* Ni3Hf4As8 (P-4m2): r2SCAN meta-GGA distance between the nearest nickel and arsenic atoms 2.27 Å, first-neighbor distance r(As–As) 2.69 Å, distance between the nearest hafnium and arsenic atoms 2.83 Å
* thortveitite-type Sc2Ge2O7: r2SCAN meta-GGA average partial charge on scandium by Bader partitioning 2.16 e, average partial charge on germanium by Bader partitioning 2.54 e, average partial charge on oxygen by Bader partitioning -1.34 e
* SrMn2P2O8 (P-1): r2SCAN+U modulus of rigidity 29.7 GPa, Young modulus 79.7 GPa, ν 0.34, ρ 3.74 g/cm³, modulus of hydrostatic compression 83.4 GPa, AU 1.3
* PaInI6 (C2/m): r2SCAN+rVV10 effective density of states at the valence band edge at 300 K 6.7e+19 cm^-3, ΔE(VB1–VB2) 0.72 eV
* Sr4BaTe5 (I4/mmm): r2SCAN+rVV10 average partial charge on barium by Bader partitioning 1.38 e, average partial charge on strontium by Bader partitioning 1.49 e, average partial charge on tellurium by Bader partitioning -1.47 e
* Ga16Co3Gd4 (P4/mmm): r2SCAN meta-GGA distance between the nearest cobalt and gallium atoms 2.38 Å, first-neighbor distance r(Ga–Ga) 2.52 Å, distance between the nearest gadolinium and gallium atoms 2.99 Å
* CuP2O6 (C2/c): r2SCAN meta-GGA energy above the convex hull 14 meV/atom, atomization energy per atom 5.04 eV per atom, ρ 3.61 g/cm³
* Np2LaRb3O9 (P-3m1): r2SCAN+U net magnetic moment μ 0.0 Bohr magnetons per atom
* Hf8Mg (I4/mmm): r2SCAN meta-GGA unscreened plasma frequency 2.52 eV, root-mean-square Fermi velocity 2.89 ×10⁵ m/s, product of resistivity and mean free path 24.2 ×10⁻¹⁶ Ω m², lowest plasma frequency ωp 2.20 eV, largest intraband plasma frequency 2.67 eV, resistivity–mean free path product along the best axis 22.3 ×10⁻¹⁶ Ω m²
* BiAgPt (F-43m): r2SCAN meta-GGA bare Drude plasma energy 6.16 eV, lowest plasmon energy 11.47 eV, Q_LSP (−ε′/ε″) at 633 nm 0.35, total solar absorptance of an opaque surface 39 %, T_vis of a 10 nm film 40 %, mean imaginary dielectric constant ε₂ due to interband transitions at wavelengths of 800 to 2500 nm 22
* SrRhAl2 (Cmcm): r2SCAN meta-GGA reflection dip wavelength λ_dip 390 nm, reflectivity at the bottom of the spectral dip 34 %
* LaAs5 (P21/m): r2SCAN shifted to the HSE06 gap calculated absorption onset energy minus bandgap 0.42 eV, threshold energy for direct absorption of 10 per micrometer 1.34 eV, direct absorption coefficient at 589 nm 26 per μm, ideal solar cell efficiency for a 0.5 μm thick absorber with direct absorption only 9.5 %